{"formula": "monoclinic ScGa3O6", "sg": "Cm", "xc": "r2SCAN", "mass per unit volume [g/cm³]": 5.22, "energy relative to competing phases [meV atom⁻¹]": 18, "cohesive energy of the solid [eV/atom]": 5.47}
{"formula": "rhombohedral ReRu3Si4", "sg": "R3", "xc": "r2SCAN", "mass per unit volume [g/cm³]": 9.49, "cohesive energy of the solid [eV/atom]": 6.19, "total DOS at the Fermi energy [per eV per atom]": 0.438}
{"formula": "rhombohedral Ca3LaAs3", "sg": "R3c", "xc": "r2SCAN+rVV10", "mass per unit volume [g/cm³]": 4.40, "energy relative to competing phases [meV atom⁻¹]": 5, "cohesive energy of the solid [eV/atom]": 4.39}
{"formula": "trigonal Ba3Sn4Ge2", "sg": "P3m1", "xc": "r2SCAN", "mass per unit volume [g/cm³]": 5.72, "energy relative to competing phases [meV atom⁻¹]": 18, "cohesive energy of the solid [eV/atom]": 3.65, "total DOS at the Fermi energy [per eV per atom]": 0.03}
{"formula": "CaTe", "sg": "F-43m", "xc": "r2SCAN+rVV10", "mass per unit volume [g/cm³]": 3.19, "cohesive energy of the solid [eV/atom]": 3.96, "measured": "CaTe (B1, Fm-3m): density = 4.33 g/cm³; CaTe (Fm-3m): cohesive energy = 662 kJ/mol (heats of formation)"}
{"formula": "BeSiN2", "sg": "P3m1", "xc": "r2SCAN", "mass per unit volume [g/cm³]": 3.62, "energy relative to competing phases [meV atom⁻¹]": 345, "cohesive energy of the solid [eV/atom]": 5.56, "measured": "BeSiN2 (wurtzite, P63mc): density = 3.24 g/cm³ (X-ray density)"}
{"formula": "Sr3PtN2S2", "sg": "P-1", "xc": "r2SCAN", "mass per unit volume [g/cm³]": 4.78, "energy relative to competing phases [meV atom⁻¹]": 112, "cohesive energy of the solid [eV/atom]": 4.75, "total DOS at the Fermi energy [per eV per atom]": 0.19}
{"formula": "monoclinic Ca2MnGeO6", "sg": "P21/c", "xc": "r2SCAN", "mass per unit volume [g/cm³]": 4.88, "cohesive energy of the solid [eV/atom]": 5.38}
{"formula": "orthorhombic TiNiP", "sg": "Pnma", "xc": "r2SCAN", "mass per unit volume [g/cm³]": 6.19, "energy relative to competing phases [meV atom⁻¹]": -111, "cohesive energy of the solid [eV/atom]": 5.37, "total DOS at the Fermi energy [per eV per atom]": 0.62}
{"formula": "monoclinic CuSc2O4", "sg": "P21/c", "xc": "r2SCAN", "mass per unit volume [g/cm³]": 4.66, "energy relative to competing phases [meV atom⁻¹]": 62, "cohesive energy of the solid [eV/atom]": 6.24}
{"formula": "Li2CoN", "sg": "Immm", "xc": "r2SCAN", "mass per unit volume [g/cm³]": 3.11, "energy relative to competing phases [meV atom⁻¹]": 19, "cohesive energy of the solid [eV/atom]": 3.53}
{"formula": "Li2PdS2", "sg": "Immm", "xc": "r2SCAN", "mass per unit volume [g/cm³]": 3.35, "energy relative to competing phases [meV atom⁻¹]": 93, "cohesive energy of the solid [eV/atom]": 3.63}
{"formula": "tetragonal tricopper silicide (Cu3Si)", "sg": "I4/mmm", "case": "no spin", "xc": "r2SCAN", "mass per unit volume [g/cm³]": 7.83, "cohesive energy of the solid [eV/atom]": 4.13, "total DOS at the Fermi energy [per eV per atom]": 0.229}
{"formula": "Ga3AlO6", "sg": "P21/m", "xc": "r2SCAN", "mass per unit volume [g/cm³]": 5.42, "energy relative to competing phases [meV atom⁻¹]": 4, "cohesive energy of the solid [eV/atom]": 5.30}
{"formula": "tetragonal Mn5FeGe2", "sg": "P-4m2", "xc": "r2SCAN", "mass per unit volume [g/cm³]": 7.56, "energy relative to competing phases [meV atom⁻¹]": 24, "cohesive energy of the solid [eV/atom]": 3.70, "total DOS at the Fermi energy [per eV per atom]": 0.56}
{"formula": "AuTaWTe5", "sg": "P2/m", "xc": "r2SCAN+rVV10", "mass per unit volume [g/cm³]": 9.36, "energy relative to competing phases [meV atom⁻¹]": 36, "cohesive energy of the solid [eV/atom]": 4.32, "total DOS at the Fermi energy [per eV per atom]": 0.31}
{"formula": "orthorhombic BiScSnO5", "sg": "Pbam", "xc": "r2SCAN+rVV10", "mass per unit volume [g/cm³]": 7.08, "energy relative to competing phases [meV atom⁻¹]": 59, "cohesive energy of the solid [eV/atom]": 5.40}
{"formula": "W2CuSn", "sg": "F-43m", "xc": "r2SCAN", "mass per unit volume [g/cm³]": 14.21, "energy relative to competing phases [meV atom⁻¹]": 566, "cohesive energy of the solid [eV/atom]": 5.21, "total DOS at the Fermi energy [per eV per atom]": 0.65}
{"formula": "gamma′-Fe3PdN", "xc": "r2SCAN", "mass per unit volume [g/cm³]": 8.41, "energy relative to competing phases [meV atom⁻¹]": -31, "cohesive energy of the solid [eV/atom]": 4.73, "total DOS at the Fermi energy [per eV per atom]": 0.66}
{"formula": "monoclinic RuTa2O7", "sg": "C2/c", "xc": "r2SCAN+rVV10", "mass per unit volume [g/cm³]": 8.37, "energy relative to competing phases [meV atom⁻¹]": 41, "cohesive energy of the solid [eV/atom]": 6.85}
{"formula": "orthorhombic SrSnC", "sg": "Cmcm", "xc": "r2SCAN", "mass per unit volume [g/cm³]": 4.82, "energy relative to competing phases [meV atom⁻¹]": 11, "cohesive energy of the solid [eV/atom]": 4.74, "total DOS at the Fermi energy [per eV per atom]": 0.25}
{"formula": "Au4PCl", "sg": "P-3", "xc": "r2SCAN+rVV10", "mass per unit volume [g/cm³]": 11.77, "energy relative to competing phases [meV atom⁻¹]": 109, "cohesive energy of the solid [eV/atom]": 3.46, "total DOS at the Fermi energy [per eV per atom]": 0.25}
{"formula": "orthorhombic Ti2Zn3Si", "sg": "Cmcm", "xc": "r2SCAN", "mass per unit volume [g/cm³]": 6.10, "energy relative to competing phases [meV atom⁻¹]": 58, "cohesive energy of the solid [eV/atom]": 3.45, "total DOS at the Fermi energy [per eV per atom]": 0.41}
{"formula": "monoclinic NiHf2N3", "sg": "C2/m", "xc": "r2SCAN", "mass per unit volume [g/cm³]": 9.96, "cohesive energy of the solid [eV/atom]": 6.67}
{"formula": "monoclinic Rh2ZrS5", "sg": "C2/c", "xc": "r2SCAN+rVV10", "mass per unit volume [g/cm³]": 5.15, "energy relative to competing phases [meV atom⁻¹]": 148, "cohesive energy of the solid [eV/atom]": 5.06, "total DOS at the Fermi energy [per eV per atom]": 0.08}
{"formula": "tetragonal ZnPd2SiO5", "sg": "I41/a", "xc": "r2SCAN", "mass per unit volume [g/cm³]": 5.21, "energy relative to competing phases [meV atom⁻¹]": 194, "cohesive energy of the solid [eV/atom]": 4.62}
{"formula": "Zn24ScMo7O40", "sg": "P3", "case": "no spin", "xc": "r2SCAN", "mass per unit volume [g/cm³]": 5.65, "cohesive energy of the solid [eV/atom]": 4.49, "total DOS at the Fermi energy [per eV per atom]": 0.122}
{"formula": "rhombohedral CaCu3TiTc3O12", "sg": "R-3", "xc": "r2SCAN+U", "mass per unit volume [g/cm³]": 6.08}
{"formula": "Cu2OsTaO6", "sg": "R-3", "xc": "r2SCAN+U", "mass per unit volume [g/cm³]": 9.18, "total DOS at the Fermi energy [per eV per atom]": 0.059}
{"formula": "tetragonal Cu3O2", "sg": "I41/amd", "xc": "r2SCAN+U", "mass per unit volume [g/cm³]": 6.34, "energy relative to competing phases [meV atom⁻¹]": 94}
{"formula": "orthorhombic AgMn4AsTe3", "sg": "Pmm2", "xc": "r2SCAN+rVV10", "mass per unit volume [g/cm³]": 5.61, "energy relative to competing phases [meV atom⁻¹]": 97, "cohesive energy of the solid [eV/atom]": 3.45}
{"formula": "Cd4P2I3", "sg": "Pa-3", "xc": "r2SCAN", "mass per unit volume [g/cm³]": 5.52, "energy relative to competing phases [meV atom⁻¹]": 9, "cohesive energy of the solid [eV/atom]": 2.11}